Computed values

α-vanadium pentoxide (Pmmn), +2.25% shear strain between [010] and [100]; DFT-r2SCAN (remark: doubtful: two programs disagree under PBEsol); smallest first-neighbour distance of vanadium: 1.573 angstrom